DFT results

Mo3Mg2O8 [P63mc], substitutional phosphorus impurity at the oxygen site (next to 1 Mg and 3 Mo), 1 out of 16 by GGA-PBEsol (remark: doubtful: the cell's symmetry or starting geometry may have kept it from a lower structure) → substitution energy 4.92 eV
NiFeB2 [Pmn21], substitutional sulfur impurity at the boron site (next to 2 B, 3 Fe and 4 Ni), 1 out of 16 by GGA-PBEsol (remark: doubtful: it includes the strain energy of another functional's geometry) → substitution energy 2.62 eV
1T-stannic selenide [P-3m1], substitutional chlorine impurity at the selenium site, 1 out of 18 by PBE+D3(BJ) (remark: doubtful) → substitution energy -0.96 eV
boron monophosphide [Imm2], substitutional germanium impurity at the phosphorus site, biaxial ε∥ = -1.2% on (110), doping level 1/16 by PET-OMAD-S (machine-learned potential) → substitution energy 1.84 eV
CsCl-type ZnMn, substitutional cadmium impurity at the zinc site, 1 out of 16 by r2SCAN+rVV10 (remark: doubtful: it includes the strain energy of another functional's geometry) → substitution energy 0.65 eV
ordered YTiGe0.5Si0.5 [P4mm], substitutional gallium impurity at the germanium site, 1 out of 4 by GGA-PBE (remark: doubtful: it includes the strain energy of another functional's geometry) → substitution energy 0.95 eV
CSi5 [P-6m2], substitutional antimony impurity at the silicon site (site 5 of 5), 1 out of 30 by AM05 (remark: doubtful: it includes the strain energy of another functional's geometry) → substitution energy 1.36 eV
ordered Ga0.25Al0.75As [P2/m], substitutional lead impurity at the aluminum site (site 3 of 3), 1 out of 12 by PET-OMat-S (machine-learned potential) → substitution energy 1.12 eV
rock-salt lithium chloride, substitutional silver impurity at the lithium site, 1 out of 27 by r²SCAN → substitution energy 3.11 eV
NiCo3GeSi3 [R3], substitutional copper impurity at the germanium site, 1 out of 4 by PET-MAD-S 1.6 (machine-learned potential) → substitution energy -0.11 eV
BiNbLi2O6 [R3], substitutional titanium impurity at the niobium site, 1 out of 4 by GGA-PBE → substitution energy 1.57 eV
calcium monosulfide [F-43m], substitutional phosphorus impurity at the sulfur site, 1 out of 16 by PBE+D3(BJ) (remark: doubtful: it includes the strain energy of another functional's geometry) → substitution energy 3.87 eV
rutile tin(IV) oxide [P42/mnm], substitutional nitrogen impurity at the oxygen site, 1 out of 32 by MACE-MPA-0+D3(BJ) (machine-learned potential) → substitution energy 4.35 eV
Si2N2O [Cmc21], Se substituting for N, 1 in 12 by GGA-PBEsol (remark: doubtful: it includes the strain energy of another functional's geometry) → substitution energy 5.83 eV
Nb2S3Se [P3m1], Br substituting for Se, 1 in 4 by DFT-LDA (remark: doubtful: it includes the strain energy of another functional's geometry) → substitution energy -0.95 eV
ordered Hf0.75Zr0.25N [Pm-3m], substitutional carbon impurity at the nitrogen site (next to 4 Hf and 2 Zr), 1 out of 16 by AM05 (remark: doubtful: it includes the strain energy of another functional's geometry) → substitution energy 1.68 eV